crystal & theory & remark & Mo-I bond length in the transition state (breaking bond) [angstrom] & I-Si bond length in the transition state (forming bond) [angstrom] & imaginary frequency of the transition state (magnitude, rigid slab) [1/cm] & net Bader charge of the adsorbate at the transition state [e] & zero-point energy contribution to the forward activation barrier [eV] \\
\hline
reaction MoI4* + Si* → MoI3* + SiI* on Si-terminated hexagonal MoSi2(10-11) & rev-vdW-DF2 & the surface itself rearranges; a lower path, on which other bonds change too, may exist & 3.62 & 3.12 & 56 & -0.70 & -0.01 \\